Computed values

ordered Cd$_{0.5}$Hg$_{0.5}$Te in P-4m2, tetragonal ([100] axis strained uniaxially by -1%) was studied in PET-MAD-S 1.6 (machine-learned potential), where its cell volume per atom equals 35.3 Å3/atom.

MnFeNiO$_4$ in Imma, orthorhombic ([100] axis strained uniaxially by +1.6%) was studied in GGA-PBEsol, where its cell volume per atom equals 9.9 Å3/atom.

Within AM05, Cd4MgTe5 in R3m is found to have a calculated lowest direct bandgap of 0.941 eV.

Within GGA-PBEsol, TiV3O8 in Cm (-3.6% biaxial strain in the (001) plane, other dimensions held) is found to have a net magnetization of 0.25 μ_B/atom.

Within r2SCAN meta-GGA, Ga$_3$AlAs$_3$Sb in Cm, monoclinic is found to have a hole eff. mass (directional harmonic avg.) of 0.135 m_0.

Within GGA-PBE, CuSn$_2$ in I4/mmm, tetragonal is found to have a calculated bandgap of 0.00 eV.

β-carborundum (+2% biaxial strain parallel to (001), zero out-of-plane strain) was studied in PBE+D3(BJ), where its ΔE vs. the undeformed cell equals 13.01 meV per atom and its mean in-plane stress (negative in compression) equals 9.733 GPa.

Within rVV10, GePtS$_2$Se$_2$ in P2/m, monoclinic is found to have an avg. NN distance at the Ge site (6 neighbors) of 2.536 angstrom.